| Compound | Space group | System | Method | DOS near E$_{F}$ (about ±0.2 eV) [states/eV per atom] |
|---|---|---|---|---|
| Ti$_{2}$NbTa$_{2}$C$_{5}$ | R3m, #160 | at 4.5 GPa | DFT (r2SCAN) | 0.280 |
| ZnB4Sn | Pmmm | P = 16 GPa | DFT (r2SCAN) | 0.151 |